Simulation summary

ZrTe5 (Cmcm) was studied in revPBE0, where its calculated lowest direct bandgap equals 0.531 eV. In the lab, it shows a band gap of 0.01 eV (single crystal, approximate, chemical vapour transport grown, resistivity peak at 145 K). Mg2C (Fm-3m) (-0.75% biaxial strain in the (001) plane) was studied in PBEsol+D3(BJ) (remark: doubtful), where its effective mass of electrons equals 0.25 m0. Within DFT-PBEsol, Pt4CoAl5 (P4/mmm) is found to have a lowest zone-center optical phonon frequency (negative if imaginary) of 44.47 cm⁻¹. Within MACE-MPA-0 (machine-learned potential), Pb₃Zn₃S₂Se₄ (Cm) is found to have a Voigt–Reuss–Hill shear modulus of 5.71 GPa, a Young's modulus E in the Hill approximation of 16.10 GPa, a Poisson's ratio (Voigt–Reuss–Hill average) of 0.409, a longitudinal wave speed c_L in a polycrystal of 2.567 km s⁻¹, an isotropic aggregate V_S of 1.007 km s⁻¹ and a Debye temperature from elastic constants of 110.1 K. RuSi₂ (P4/mmm) was studied in DFT (r2SCAN), where its heat of formation equals -0.4 eV atom⁻¹. Experiment gives RuSi2 (phase not stated) a formation enthalpy of -16 kcal/mol, or -0.231 eV/atom (298 K). alpha-uranyl oxide (P3̄m1) was studied in LAK (remark: doubtful: it includes the strain energy of another functional's geometry), where its heat of formation equals -3.4 eV atom⁻¹. In experiments on UO3 (orthorhombic), the formation enthalpy is -1263.6 kJ/mol. Within DFT (r2SCAN), In₃AuAl₃Ge₂ (P6̄2m) is found to have a mean atomic volume of 20 A^3/atom. Within PET-MAD-S 1.6 (machine-learned potential), HgZn₅S₅Se (P3m1) is found to have a lowest zone-center optical phonon frequency (negative if imaginary) of 25.21 cm⁻¹.